First-principles data

| Formula | Space group | Method | Result |
|---|---|---|---|
| Y-Ni compound Y3Ni2 | R-3 | r2SCAN | interband ε2 (3 eV) 12; interband ε2 (5 eV) 4.1 |
| palladium silicide (PdSi64) | R-3m | r2SCAN | volume 20.1 Å³/atom |
| C6H10CoN2O8 | C2/c | HSE06 | calculated least direct gap 3.65 eV |
| La-Y-Co-In compound La2YCoIn | P4/mmm | r2SCAN | electrons per atom (filled shells, La 5d) 2.3; band centre from the Fermi level (filled shells, La 5d) -1.76 eV; electrons per atom (filled shells, La 4f) 0.2; band centre from the Fermi level (filled shells, La 4f) -1.31 eV; electrons per atom (filled shells, Y 4d) 1.8; band centre from the Fermi level (filled shells, Y 4d) -1.42 eV |
| Ac2CdCl8 | C2/m | r2SCAN+rVV10 | formation energy -2.47 eV/atom |
| Rb2HgPo | Fm-3m | HSE06 | calculated least direct gap 2.29 eV; calculated band gap with spin-orbit coupling 1.67 eV; calculated least direct gap with spin-orbit coupling 1.67 eV |
| barium manganese vanadium fluoride (BaMnVF7) | C2/c | r2SCAN+U | field gradient Vzz (Ba) -10.8 ×10²¹ V/m²; field gradient's asymmetry (Ba) 0.74; quadrupole coupling size (Ba) 61.7 MHz; highest NQR line (Ba) 33.5 MHz; field gradient Vzz (Mn) -3.59 ×10²¹ V/m²; field gradient's asymmetry (Mn) 0.87 |
| W7O17(PO4)2 | P21/c | r2SCAN+U | net spin moment (with spin-orbit coupling) 1.75 μB per formula unit |
| strontium manganese oxide (Sr3MnO5) | I4/mcm | r2SCAN+U shifted to the HSE06 gap | onset of direct absorption at 1 per μm 2.88 eV; calculated onset above band gap 0.05 eV; onset of direct absorption at 10 per μm 2.99 eV; direct absorption at 589 nm 0.00 per μm; efficiency of an ideal solar cell 0.5 μm thick by direct absorption 5.9 % |
| rubidium lithium gallium bromide (RbLiGa2Br8) | R-3 | r2SCAN+rVV10 | volume 29.8 Å³/atom |
| ZrPTe | P4/nmm | r2SCAN+rVV10 | mean Bader charge (Zr) 1.71 e; mean Bader charge (P) -0.79 e; mean Bader charge (Te) -0.91 e |
| GaGeSe3 | P-31m | r2SCAN+rVV10 shifted to the HSE06 gap | refractive index at long wavelengths 3.07; electronic permittivity 9.40; refractive index at 589 nm 3.65; birefringence at long wavelengths 0.521; birefringence at 589 nm 0.770; onset of direct absorption at 1 per μm 1.88 eV |
| actinium magnesium vanadium nitride (AcMg2VN4) | Pmn2_1 | r2SCAN with spin–orbit coupling | valence spin splitting 0.00 meV; conduction spin splitting 11 meV |
| cesium lead chloride (Cs3Pb2Cl9) | P-3m1 | r2SCAN+rVV10 | field gradient Vzz (Pb) -1.15 ×10²¹ V/m²; field gradient's asymmetry (Pb) 0.00 |
| SrYbSi4N7 | P6_3mc | r2SCAN | effective density of valence states at 300 K 2.1e+20 per cm³; distance to the next valence band of its spin 0.18 eV; distance to the valence top of the other spin 0.03 eV |
| Ta2Nb2C3 | C2/m | r2SCAN | electrons per atom (filled shells, Ta 5d) 3.8; band centre from the Fermi level (filled shells, Ta 5d) -3.68 eV; electrons per atom (filled shells, Nb 4d) 4.0; band centre from the Fermi level (filled shells, Nb 4d) -4.02 eV; electrons per atom (filled shells, C 2p) 3.3; band centre from the Fermi level (filled shells, C 2p) -4.85 eV |